Simulation summary

With rev-vdW-DF2, we obtain for Co(CO)4* → Co(CO)3* + CO* on I-precovered, Si-terminated CoSi2(111) (5.4 I/nm²) (periodic surface cell of 1.12 square nanometres) (remark: the barrier may be too high, as the path starts above the reactants' lowest state) a Co-C bond length in the transition state (breaking bond) of 2.23 Å, a magnitude of the imaginary vibrational wavenumber at the saddle point, slab kept rigid of 61 1/cm, a net Bader charge on the adsorbate in the activated complex of -1.68 e and a ZPE difference between transition state and initial state of -0.04 eV.